With r2SCAN+rVV10, we obtain for a Cl atom (in Cl4Ta; bonded to Ta, and to Al of the surface; one of 3 alike) of reacted TaCl5 (split into Cl4Ta (on Al and N) and Cl (on Al)) on bare AlN(10-10) (coverage 1.08 per nm²) (remark: other products may be lower) a Cl–Ta bond length of 2.64 Å, a Cl–Al bond length to the surface of 2.19 Å and a vertical distance above the highest heavy atom of the adsorbate-free surface of 2.1 Å.